HfTi3Bi2P2 in P3m1, (11-20) surface, 3.7 Å film by r2SCAN → work function 4.58 eV